First-principles data

1. C12H8O2S in C2/c, no. 15, at 1.5 GPa: GAM effective mass of electrons 3.45 m0
2. C8H4N2S2 in P21/c, at 3 GPa: HSE06+D3 (remark: doubtful) effective mass of electrons 4.16 m0
3. NaAg3HfTe4 in P-43m: r2SCAN meta-GGA effective mass of electrons 2.66 m0
4. Mg2SiSe4 in P-3m1, no. 164: r2SCAN meta-GGA effective mass of electrons 0.23 m0
5. HfZrPtS6 in P3m1: vdW-DF3-opt2 effective mass of electrons 0.58 m0
6. BiAs7O12 in P1, no. 1: optPBE-vdW effective mass of electrons 1.11 m0
7. ZnCd5S3Se3 in P3m1, no. 156, under biaxial strain of -2.25% in the (10-10) plane: AM05 effective mass of electrons 0.11 m0
8. Ga3N2Sb in R32, no. 155: r2SCAN meta-GGA effective mass of electrons 0.53 m0
9. Hg2MgS2Se in C2, no. 5: r2SCAN+rVV10 effective mass of electrons 0.36 m0
10. CsLaSeTe in R3m: r2SCAN meta-GGA effective mass of electrons 0.57 m0
11. ZrTeBrI in R3m, no. 160: DFT-LDA effective mass of electrons 0.67 m0
12. In3GaP2Sb2 in Amm2: MVS effective mass of electrons 0.12 m0
13. Ge4Se3Te, 2D slab: HSEsol effective mass of electrons 0.16 m0
14. GaScY2N4 in Pmmm, no. 47: GGA-PBEsol effective mass of electrons 0.18 m0
15. Bi4As4Se8TeS3 in Pm, no. 6: rev-vdW-DF2 (remark: doubtful: the gap is so narrow that the bands may be inverted) effective mass of electrons 0.13 m0
16. Cs2TeCl4Br2 in I4/mmm, no. 139: optB88-vdW effective mass of electrons 0.51 m0
17. Cs3RbSe2 in Fmmm: GGA-PBEsol effective mass of electrons 0.32 m0
18. GaCd2AuS4 in I-42m, no. 121: GGA-PBEsol (remark: doubtful: the gap is so narrow that the bands may be inverted) effective mass of electrons 0.06 m0
19. K5CsSb2 in P3m1, no. 156: SCAN+rVV10 effective mass of electrons 0.17 m0
20. Cd2HgBeTe4 in Cm: GGA-PBEsol effective mass of electrons 0.06 m0
21. CuSr2N2O8 in C2/m, no. 12: r2SCAN meta-GGA (remark: doubtful) effective mass of electrons 3.86 m0
22. H4Hg2N2BrCl in Pmm2, no. 25: LAK effective mass of electrons 0.49 m0
23. Cd6SSe2Te3 in Pm, no. 6: DFT-LDA (remark: doubtful: the gap is so narrow that the bands may be inverted) effective mass of electrons 0.04 m0
24. AgHF2 in P63/mmc, no. 194, under biaxial strain of +0.8% in the (0001) plane: WC effective mass of electrons 0.58 m0
25. ScSbSeTe2 in R3m: rVV10 (remark: doubtful) effective mass of electrons 0.77 m0
26. AlLiSiGeO6 in P2, no. 3, +1% (010) biaxial strain, out-of-plane dimension fixed: LAK effective mass of electrons 0.50 m0
27. C6H3I3 in C2/c, no. 15: DFT-LDA effective mass of electrons 0.92 m0
28. KrF3 in P21/c, no. 14: r2SCAN+D3(BJ) (remark: doubtful) effective mass of electrons 3.21 m0
29. TlHgN3O6 in R3, no. 146: SCAN effective mass of electrons 0.42 m0
30. C8H12S4 in P-1, no. 2: rVV10 (remark: doubtful) effective mass of electrons 2.51 m0
31. AgLiB2S4 in I-4, no. 82, [110]–[001] shear strain: +3.38%: GLLB-SC effective mass of electrons 0.46 m0
32. Tl2SeCl4Br2 in I4/mmm, no. 139: r2SCAN meta-GGA effective mass of electrons 0.50 m0